Computed values

Q: What does M06-HF give for ordered Cd0.2Hg0.4Zn0.4S [R3m]?
A: The calculated energy band gap is 6.01 eV.

Task: estimate the OFR2 result for Ni5Ag4 [I4/mmm] (keeping the Pd5Ag4 lattice).
Answer: calculated energy band gap 0.00 eV